DFT results

## InBP2 in R3m
GGA-PBEsol results
electronic density of states near the Fermi level (within about 0.2 eV): 0.099 states/eV per atom

## ZrHf₃S₇Se in P1, vanadium atom occupying a Hf lattice site (site 2 of 3), 1 in 6
GGA-PBEsol results
remark: doubtful: it includes the strain energy of another functional's geometry
substitution energy E_sub: 2.77 eV

## (110)-oriented Al₂CuCo surface in P4/mmm, 6.0 Å film
GGA-PBEsol results
magnetic moment per atom: 0.04 Bohr magnetons per atom

## MgLu2Ga in Fm-3m, (110) surface, 7.5 Å film
SCAN results
work function Φ: 3.96 eV

## SnHfSe₂S₂, 2D sheet
SCAN results
electron affinity χ: 6.23 eV

## Hf₂NbS₂Te₄ in P3m1, Sb atom occupying a S lattice site (next to 3 Hf), 1 in 8
LDA results
remark: doubtful: it includes the strain energy of another functional's geometry
substitution energy E_sub: 2.77 eV

## Pt2Si in I4/mmm, neutral Si-on-Pt antisite, 24-atom cell, Si-rich
GGA-PBE results
remark: doubtful: it includes the strain energy of another functional's geometry
ΔE_f: 1.17 eV

## eta-AuSn4 in Ccce, (010) surface, 11.8 Å film
PET-OMat-S (machine-learned potential) results
γ_surf: 0.28 J/m^2

## ScGaO3 in R32
r²SCAN results
m_e*: 0.50 m_0

## zinc-blende SiGe in F-43m
GFN1-xTB (tight binding) results
average volume per atom: 23.1 Å³/atom

## CuRu3 in Pm-3m, (111) surface, 6.5 Å film
GGA-PBEsol results
γ_surf: 2.11 J/m^2

## (112̄0)-oriented Hg₂PBr surface in R3m, 4.3 Å film
PW91 results
electron affinity χ: 3.85 eV